- C2/c ZrMo2O8(20-1) on Fd-3m C(111): r2SCAN+rVV10 with HSE06 band edges conduction band offset of the film with respect to the substrate -3.17 eV
- ZnGeN2(010)/SiO2(101) (P41212) heterojunction: r2SCAN+rVV10 with HSE06 band edges conduction band offset of the film with respect to the substrate -2.74 eV
- PbTi3O7(001)/cubic C(111) heterojunction: r2SCAN+rVV10 with HSE06 band edges conduction band offset of the film with respect to the substrate -2.71 eV